Computed values

DFT (PBEsol) predicts that a thin film exposing the (001) face of Cu5Pt6Sb (about 12 Å thick (on the ordered crystal's own axes), with Ag for the outermost Cu) has a mean density of states in a window of roughly ±0.2 eV centred on EF of 0.458 states/eV per atom.
HISS predicts that a sheet of Ge2ZrF8 (space group C2/m) (2 layers) (remark: doubtful) has an electron band mass of 3.32 m₀.
DFT (LDA) predicts that AgLaOSe(101) surface (space group P4/nmm) (11.2 Å film) (remark: doubtful: it includes the strain energy of another functional's geometry) has a surface energy σ of 0.88 J m-2.
MACE-MPA-0+D3(BJ) (machine-learned potential) predicts that La2YScO6 (space group P-6m2) has a bulk modulus of 107 GPa.
hybrid DFT (HSE06) predicts that a neutral Ge vacancy (V_{Ge}) (site 2 of 3) in AuIr3Ca2Ge4 (space group P-4m2) (40-atom cell, from the pure elements) (remark: doubtful: it includes the strain energy of another functional's geometry) has a formation energy of 1.99 eV.
DFT (r2SCAN) gives Al3CoRu2(10-10) surface (space group P-3m1) (10.8 Å film) a work function of 4.52 eV.
rev-vdW-DF2 gives a 2D sheet of ZnPbSe2 (space group P63mc) (2 layers) a calculated band gap Eg of 0.00 eV.
r2SCAN+rVV10 predicts that a Cu substitutional on Be (Cu_{Be}) in Be2Cl3I (space group Cm) (1 in 12) has a calculated max. energy gap near EF of 4.834 eV and a calculated energy gap between occupied and unoccupied states of 0.634 eV.
DFT (r2SCAN) gives a sheet of TiSnPtSe6 (space group P312) (1 layer) a calculated band gap Eg of 0.54 eV.
SOGGA gives a neutral Zn interstitial in MgLa2Pt3Zn4 (space group P-4m2) (30-atom cell, from the pure elements) (remark: doubtful: it includes the strain energy of another functional's geometry) a formation energy of 0.52 eV.
HISS gives a sheet of HfSeHBr a calculated max. energy gap near EF of 3.409 eV and a calculated energy gap between occupied and unoccupied states of 3.409 eV.
r2SCAN+SOC gives a neutral C vacancy (V_{C}) (next to 4 Nb and 2 Ta) in Nb3TaC2 (space group Pmn21) (24-atom cell) a mean density of states in a window of roughly ±0.4 eV centred on EF of 0.473 states/eV per atom.
hybrid DFT (HSE06) predicts that the (110) surface of HfZrAg (space group I4mm) (6.8 Å film) has a calculated band gap Eg of 0.00 eV.
hybrid DFT (HSE06) gives a neutral Si vacancy (V_{Si}) (site 1 of 3) in Mg3GeSi4N8 (space group C2) (32-atom cell) a mean outward displacement of first-shell atoms from the defect site of 0.252 angstrom and a greatest distance moved by any host atom of 0.390 angstrom.
DFT (r2SCAN) predicts that a thin film exposing the (100) face of Sc4SiPS2 (about 10 Å thick, with In for the outermost Sc) has a calculated band gap Eg of 0.00 eV.
DFT (r2SCAN) predicts that cassiterite (tin dioxide) has a calculated max. energy gap near EF of 1.768 eV and a calculated energy gap between occupied and unoccupied states of 1.768 eV. Experiment gives it a band gap of 3.6 eV (tetragonal).
TASK gives a Se substitutional on S (Se_{S}) (site 4 of 6) in a sheet of Sb3AsS6 (1 in 18) (remark: doubtful) an E_vac − E_CBM of 3.91 eV.
hybrid DFT (HSE06) gives Co4IrRu(010) surface (space group Amm2) (5.2 Å film) a mean density of states in a window of roughly ±0.2 eV centred on EF of 0.246 states/eV per atom, a near-EF spin polarization of 5.07 % and a largest atomic spin magnetic moment of 2.247 Bohr magnetons.
hybrid DFT (HSE06) predicts that SnCsFBr2 (space group P-1) has a calculated max. energy gap near EF of 3.627 eV and a calculated energy gap between occupied and unoccupied states of 3.627 eV.
DFT (PBEsol) predicts that SnCdS2 (space group P63mc) (remark: without LO-TO splitting) has a highest-frequency Γ mode without LO–TO splitting of 324 cm⁻¹.
SCAN+rVV10 gives In3Rh2La3(10-10) surface (space group P-62m) (19.8 Å film) (remark: doubtful: it includes the strain energy of another functional's geometry) a surface energy σ of 1.14 J m-2.
HSE12 gives a S substitutional on As (S_{As}) (next to 1 Al and 3 Ga) in Al2Ga2N3As (space group P1) (1 in 4) a mean density of states in a window of roughly ±0.4 eV centred on EF of 0.058 states/eV per atom.
MS-B86bl gives AuSc3O6(100) surface (space group P-1) (6.4 Å film) a calculated minimum direct band gap of 2.637 eV.
hybrid DFT (HSE06) predicts that Ag8Rh(001) surface (space group I4/mmm) (6.1 Å film) (remark: doubtful) has a mean density of states in a window of roughly ±0.2 eV centred on EF of 0.208 states/eV per atom.
optB88-vdW gives Co substituting for Ru in YRuGa5 (space group P4/mmm) (1 in 4) a mean density of states in a window of roughly ±0.4 eV centred on EF of 0.326 states/eV per atom.
HISS+SOC gives Bi2CaO4(010) surface (space group Fdd2) (8.9 Å film) an ionisation energy of 5.88 eV.
BLYP predicts that AlCr3FeMgO8 (space group R3m) (remark: not the ground state) has a mean density of states in a window of roughly ±0.4 eV centred on EF of 0.206 states/eV per atom, a near-EF spin polarization of -96.10 % and a largest atomic spin magnetic moment of 3.612 Bohr magnetons.
r2SCAN+D3(BJ) gives W2Se3Te (space group P2/m) a calculated max. energy gap near EF of 0.954 eV and a calculated energy gap between occupied and unoccupied states of 0.954 eV.
hybrid DFT (HSE06) predicts that In4MgSr5 (space group P4/mmm) has a mean density of states in a window of roughly ±0.2 eV centred on EF of 0.463 states/eV per atom.
DFT (r2SCAN) predicts that a neutral S vacancy (V_{S}) in Ga3S4 (space group I41/amd) (28-atom cell) has a mean density of states in a window of roughly ±0.4 eV centred on EF of 0.207 states/eV per atom.
DFT (r2SCAN) predicts that a Sn substitutional on Ge (Sn_{Ge}) in PdBaSiGe2 (space group I4mm) (1 in 10) has a substitutional energy of 0.08 eV.
PET-OMAD-S (machine-learned potential) gives CsLiMgS2 (space group I-4m2) a bulk modulus of 27 GPa.